Computed values

We ran PET-OMat-S (machine-learned potential) on MgCd2HgS4 [I-42m] (-0.5% biaxial strain in the (001) plane) and found that its E_strained − E_unstrained is 0.196 meV/atom and its average of the two in-plane principal stresses (tension taken as positive) is -0.247 GPa.